Computed values

DFT (PBEsol) predicts that cubic intermetallic LiZrPtGa (F-43m) has an elastic constant C44 of 103.6 GPa, a median energy of the optical transitions of 3.070 eV, a Poisson's ratio (Hill average) of 0.290, a longitudinal speed of sound in a polycrystal of 4.924 km/s, a transverse speed of sound in a polycrystal of 2.679 km/s and an elastic Debye temperature of 357.5 K.
r2SCAN meta-GGA gives monoclinic ordered Ag2CdSi0.5Ge0.5S4 (Pm) (+1% biaxial strain in the (001) plane) a calculated band gap of 1.26 eV.